Compound; Space group; Functional; Bulk modulus [GPa]; measured
CsKHgPb; Ama2; DFT (PBEsol); 12; -
NbAlCo2; Amm2, No. 38; PET-OMat-S (machine-learned potential); 173; -
LaCoAl4; Cmcm, No. 63; SevenNet-l3i5 (machine-learned potential); 88; -
CaTiSiGeO7; P1, No. 1; rigid-ion Morse (force field); 153; -
Ta3Ir3Cu4; P3m1; MACE-MPA-0 (machine-learned potential); 182; -
LaZrNbO6; P-31c, No. 163; HSE06 hybrid DFT; 143; -
PbO; Fm-3m; MACE-MPA-0 (machine-learned potential); 94; PbO (massicot, Pbcm): bulk modulus = 23 GPa (compression)
zincblende MgTe; -; MACE-MPA-0 (machine-learned potential); 36; -
MnNi8Pt2Pd; Amm2, No. 38; MACE-MPA-0 (machine-learned potential); 196; -
Y4Ir3Au; P4/mmm, No. 123; PET-OMat-S (machine-learned potential); 113; -
W2SSeTe2; P3m1, No. 156; rev-vdW-DF2; 47; -
CrAg3; Pm-3m, No. 221; DFT (PBEsol); 112; -
MgPt2Al; P4/mmm, No. 123; PET-OMAD-S (machine-learned potential); 148; -
Cu2CdSiSe4; Ama2, No. 40; DFT (PBEsol); 63; -
Ca2PdIr3Ge2P2; C2, No. 5; PET-OMat-S (machine-learned potential); 109; -
CaSe; P63/mmc; optB88-vdW; 50; CaSe (Fm-3m): bulk modulus = 51 GPa
LaTeSe2O; P4/nmm, No. 129; MACE-MPA-0 (machine-learned potential); 63; -
Ir2Te; P63/mmc; r2SCAN meta-GGA; 199; -
SbAlPAs; Cm, No. 8; MACE-MPA-0 (machine-learned potential); 38; -
BaTaCoO6; P312, No. 149; DFT (PBEsol); 99; -
Nb4AgAlC2; P-6m2; PET-OMat-S (machine-learned potential); 153; -
Zr4Se3S; C2, No. 5; GFN1-xTB (tight binding); 57; -
RbTlIn2Cl4; P2/m, No. 10; r2SCAN meta-GGA; 21; -
CsLiZrF6; P-31c, No. 163; PET-MAD-S 1.6+D3(BJ) (machine-learned potential); 28; -